DFT results

Task: estimate the HISS result for a (100)-oriented surface of HfNi8 (I4/mmm) (7.6 Å film) (remark: doubtful: it includes the strain energy of another functional's geometry).
Answer: surface energy 1.50 J/m2

Task: estimate the PET-MAD-S 1.6 (machine-learned potential) result for a (100)-oriented surface of KHBr2 (I4/mcm) (3.6 Å film).
Answer: surface energy 0.16 J/m2

Q: What does HSE06 hybrid DFT give for a (11-20)-oriented surface of In3AlO6 (P-6m2) (5.1 Å film)?
A: The surface energy is 1.15 J/m2.

Task: estimate the r2SCAN+SOC result for a (100)-oriented surface of Mg3S2Se (Immm) (3.7 Å film) (remark: doubtful: it includes the strain energy of another functional's geometry).
Answer: surface energy 0.68 J/m2

Task: estimate the MACE-MPA-0 (machine-learned potential) result for a (10-10)-oriented surface of Ru2Ir (P-3m1) (4.7 Å film).
Answer: surface energy 2.70 J/m2

Q: What does HSE06 hybrid DFT give for the (010) surface of Hf2ZrIrAu2Al3 (Amm2) (5.8 Å film) (remark: doubtful: it includes the strain energy of another functional's geometry)?
A: The surface energy is 2.08 J/m2.

Q: What does DFT (PBEsol) give for a (100)-oriented surface of Cs2RbMnO4 (Imm2) (12.5 Å film)?
A: The surface energy is 0.31 J/m2.

Task: estimate the DFT (PBEsol) result for a (11-20)-oriented surface of AuCoO2 (R-3m) (4.3 Å film) (remark: doubtful).
Answer: surface energy 1.45 J/m2